| Compound | Symmetry | Theory | ⟨d⟩ from the Ga site to its 6 NNs [Å] |
|---|---|---|---|
| monoclinic GaCu₂InO₄ | P2/m, #10 | DFT (PBE) | 2.053 |